Simulation summary

Cr₂HfNa₂S₆ in C2/m was studied in r²SCAN, where its average Bader volume of Na equals 9.3 Å3, its average Bader volume of Cr equals 9.7 Å3, its average Bader volume of Hf equals 12.0 Å3 and its average Bader volume of S equals 28.2 Å3.